DFT results

Crystal	System	Functional	Remark	Result
hydrogenated amorphous carbon (a-C:H) with 36% H (modelled as C96H54)	one NH3 molecule	r²SCAN on r²SCAN+rVV10 geometries	not checked against measurements; the glass is a bond-switching model; for the intact gas, which may also react with the glass	ΔE_sol (free gas → lowest-energy site, negative if exothermic, median over 5 cells) -0.22 eV
a-In–Ga–Zn–O with cation ratio In:Ga:Zn = 1:3:2	O atom (bonded to 1 In, 1 Ga and 1 Zn; 2.87 Å from the defect) at an O vacancy holding one H (charge -1; as H on metal; the missing O was bonded to 2 In, 1 Ga and 1 Zn; nearest metals In at 2.0 Å, In at 2.2 Å, Ga at 2.2 Å, Zn at 2.3 Å and Ga at 3.5 Å)	HSE06 on r²SCAN geometries	such values missed their lab check; a learned potential made the glass; metals trap two of the electrons, and in HSE06 such forms are almost never as stable as charge +1	NQCC C_Q for ¹⁷O 4.79 MHz